We ran r2SCAN shifted to the HSE06 gap on Pu3ZnK2O12 (P-1, no. 2) and found that its direct absorption edge (α = 10 μm⁻¹) is 3.63 eV.

When PuAcPO2 (Cmcm, no. 63) is calculated with r2SCAN shifted to the HSE06 gap, the direct absorption edge (α = 10 μm⁻¹) is 1.73 eV.

When Li2NbBr6 (R-3) is calculated with r2SCAN+rVV10 shifted to the HSE06 gap, the direct absorption edge (α = 10 μm⁻¹) is 3.34 eV.

We ran r2SCAN+rVV10 shifted to the HSE06 gap on C11H11N3O4 (P-1, no. 2) and found that its direct absorption edge (α = 10 μm⁻¹) is 3.40 eV.